Calculated properties

Calculations on the first intermediate in the aqueous cleavage of the Mo-O bond of MoO2(OH)-OMoO2OH (a cluster model of MoO3) by oxalic acid (3 further explicit waters, etchant at 1 mol/L, a path on which the metal first binds the new group; at this point: with the bond whole and a new group other than water on the metal) with B3LYP-D4/C-PCM yield a length of the Mo–O bond to the leaving group of 1.906 Å.